Computed values

Formula & Symmetry & Case & Functional & Result \\
\hline
Al$_{3}$ZnTi$_{2}$ & Cmmm & - & PBEsol+DMFT & highest long-lived on-site d-electron moment in the paramagnetic (PM) phase 0.162 μB; largest instantaneous d-shell moment m$_{inst}$ 1.661 μB; quasiparticle mass enhancement factor m*/m$_{b}$ 1.165 \\
Mn$_{2}$Cu$_{2}$Ca$_{3}$As$_{4}$ & P$\bar{3}$m1 & substitutional Ge on the As site (3-fold site), 1 out of 12 & PBEsol+DMFT & highest long-lived on-site d-electron moment in the paramagnetic (PM) phase 3.917 μB; largest instantaneous d-shell moment m$_{inst}$ 4.014 μB \\
L12 Ni$_{3}$V & - & - & PBEsol+DMFT & highest long-lived on-site d-electron moment in the paramagnetic (PM) phase 0.996 μB; largest instantaneous d-shell moment m$_{inst}$ 2.085 μB; quasiparticle mass enhancement factor m*/m$_{b}$ 1.733 \\
MoHfSi & Pnma & - & PBEsol+DMFT & highest long-lived on-site d-electron moment in the paramagnetic (PM) phase 0.067 μB; largest instantaneous d-shell moment m$_{inst}$ 1.725 μB \\